Simulation summary

According to anisotropic Eliashberg theory in r2SCAN, orthorhombic Y3ZnS2 (Cmcm, No. 63) (spin-orbit: if heavy) has a superconducting transition temperature from anisotropic Eliashberg theory in r2SCAN, including any correction for spin-orbit coupling of 1.7 K.

At the anisotropic Eliashberg theory in r2SCAN level, Sc5Al2O2 (Imma) shows a superconducting transition temperature from anisotropic Eliashberg theory in r2SCAN, including any correction for spin-orbit coupling of 0.0 K.

At the anisotropic Eliashberg theory in r2SCAN level, Zr4SiC2 (Cmcm) shows a superconducting transition temperature from anisotropic Eliashberg theory in r2SCAN, including any correction for spin-orbit coupling of 1.0 K.

At the anisotropic Eliashberg theory in r2SCAN level, tetragonal ZrGa3 (I4/mmm, No. 139) (spin-orbit: if heavy) shows a superconducting transition temperature from anisotropic Eliashberg theory in r2SCAN, including any correction for spin-orbit coupling of 0.0 K.

According to anisotropic Eliashberg theory in r2SCAN, orthorhombic TiAlGe (Cmcm, No. 63) has a superconducting transition temperature from anisotropic Eliashberg theory in r2SCAN, including any correction for spin-orbit coupling of 0.0 K.

According to anisotropic Eliashberg theory in r2SCAN, D019 MgCd3 has a superconducting transition temperature from anisotropic Eliashberg theory in r2SCAN, including any correction for spin-orbit coupling of 0.0 K.

At the anisotropic Eliashberg theory in r2SCAN level, monoclinic Sr2ZnAl3 (Cm, No. 8) shows a superconducting transition temperature from anisotropic Eliashberg theory in r2SCAN, including any correction for spin-orbit coupling of 0.0 K.

According to anisotropic Eliashberg theory in r2SCAN, Y2Ge (Cmcm) (spin-orbit: if heavy) has a superconducting transition temperature from anisotropic Eliashberg theory in r2SCAN, including any correction for spin-orbit coupling of 0.0 K.

At the anisotropic Eliashberg theory in r2SCAN level, trigonal La6Rh2Ag (P-31m, No. 162) shows a superconducting transition temperature from anisotropic Eliashberg theory in r2SCAN, including any correction for spin-orbit coupling of 3.0 K.

At the anisotropic Eliashberg theory in r2SCAN level, tetragonal CaDy4Zn5 (P4/mmm, No. 123) shows a superconducting transition temperature from anisotropic Eliashberg theory in r2SCAN, including any correction for spin-orbit coupling of 1.8 K.

At the anisotropic Eliashberg theory in r2SCAN level, Sc2Ni2Zn (Immm) shows a superconducting transition temperature from anisotropic Eliashberg theory in r2SCAN, including any correction for spin-orbit coupling of 0.0 K.

At the anisotropic Eliashberg theory in r2SCAN level, tetragonal KCu4Se3 (P4/mmm, No. 123) shows a superconducting transition temperature from anisotropic Eliashberg theory in r2SCAN, including any correction for spin-orbit coupling of 0.0 K.

At the anisotropic Eliashberg theory in r2SCAN level, orthorhombic Sr2ZnAl (Amm2, No. 38) (spin-orbit: if heavy) shows a superconducting transition temperature from anisotropic Eliashberg theory in r2SCAN, including any correction for spin-orbit coupling of 0.0 K.

At the anisotropic Eliashberg theory in r2SCAN level, orthorhombic MgPd2 (Pnma, No. 62) shows a superconducting transition temperature from anisotropic Eliashberg theory in r2SCAN, including any correction for spin-orbit coupling of 0.0 K.

According to anisotropic Eliashberg theory in r2SCAN, Y3Mg5 (Cmmm) has a superconducting transition temperature from anisotropic Eliashberg theory in r2SCAN, including any correction for spin-orbit coupling of 0.0 K.

According to anisotropic Eliashberg theory in r2SCAN, cubic Pd6Ag2P (Fm-3m, No. 225) has a superconducting transition temperature from anisotropic Eliashberg theory in r2SCAN, including any correction for spin-orbit coupling of 0.0 K.

According to anisotropic Eliashberg theory in r2SCAN, tetragonal SrCu4P3 (P4/mmm, No. 123) has a superconducting transition temperature from anisotropic Eliashberg theory in r2SCAN, including any correction for spin-orbit coupling of 0.0 K.

At the anisotropic Eliashberg theory in r2SCAN level, tetragonal CaRuSi (P4/nmm, No. 129) shows a superconducting transition temperature from anisotropic Eliashberg theory in r2SCAN, including any correction for spin-orbit coupling of 0.0 K.

At the anisotropic Eliashberg theory in r2SCAN level, monoclinic LaMg3Rh (P21/m, No. 11) shows a superconducting transition temperature from anisotropic Eliashberg theory in r2SCAN, including any correction for spin-orbit coupling of 0.2 K.

At the anisotropic Eliashberg theory in r2SCAN level, tetragonal BaCd4Ge2 (P42/mnm, No. 136) (spin-orbit: if heavy) shows a superconducting transition temperature from anisotropic Eliashberg theory in r2SCAN, including any correction for spin-orbit coupling of 3.4 K.

At the anisotropic Eliashberg theory in r2SCAN level, SrLaSi4 (I-4m2) shows a superconducting transition temperature from anisotropic Eliashberg theory in r2SCAN, including any correction for spin-orbit coupling of 0.5 K.

At the anisotropic Eliashberg theory in r2SCAN level, monoclinic Sc3Se2S2 (C2/m, No. 12) shows a superconducting transition temperature from anisotropic Eliashberg theory in r2SCAN, including any correction for spin-orbit coupling of 0.0 K.

According to anisotropic Eliashberg theory in r2SCAN, ZrRhSi (Pnma) (spin-orbit: if heavy) has a superconducting transition temperature from anisotropic Eliashberg theory in r2SCAN, including any correction for spin-orbit coupling of 2.9 K.

At the anisotropic Eliashberg theory in r2SCAN level, antiperovskite La3InO (Pm-3m, No. 221) (spin-orbit: if heavy) shows a superconducting transition temperature from anisotropic Eliashberg theory in r2SCAN, including any correction for spin-orbit coupling of 0.0 K.

According to anisotropic Eliashberg theory in r2SCAN, monoclinic Y2Tc2C3 (C2/m, No. 12) has a superconducting transition temperature from anisotropic Eliashberg theory in r2SCAN, including any correction for spin-orbit coupling of 1.3 K.

According to anisotropic Eliashberg theory in r2SCAN, tetragonal Y3Cu2 (P4/mbm, No. 127) (spin-orbit: if heavy) has a superconducting transition temperature from anisotropic Eliashberg theory in r2SCAN, including any correction for spin-orbit coupling of 1.1 K.

At the anisotropic Eliashberg theory in r2SCAN level, tetragonal Sc4P3S (I4/mmm, No. 139) shows a superconducting transition temperature from anisotropic Eliashberg theory in r2SCAN, including any correction for spin-orbit coupling of 0.0 K.

At the anisotropic Eliashberg theory in r2SCAN level, TiNbAlC (P-3m1) shows a superconducting transition temperature from anisotropic Eliashberg theory in r2SCAN, including any correction for spin-orbit coupling of 0.0 K.

According to anisotropic Eliashberg theory in r2SCAN, rhombohedral ScTiN2 (R-3m, No. 166) has a superconducting transition temperature from anisotropic Eliashberg theory in r2SCAN, including any correction for spin-orbit coupling of 2.1 K.

At the anisotropic Eliashberg theory in r2SCAN level, cubic Laves phase LaAl2 (Fd-3m) shows a superconducting transition temperature from anisotropic Eliashberg theory in r2SCAN, including any correction for spin-orbit coupling of 3.2 K.

At the anisotropic Eliashberg theory in r2SCAN level, rhombohedral Li8Cd3 (R-3m, No. 166) shows a superconducting transition temperature from anisotropic Eliashberg theory in r2SCAN, including any correction for spin-orbit coupling of 1.7 K.

According to anisotropic Eliashberg theory in r2SCAN, tetragonal Nb8In (I4/mmm, No. 139) has a superconducting transition temperature from anisotropic Eliashberg theory in r2SCAN, including any correction for spin-orbit coupling of 9.7 K.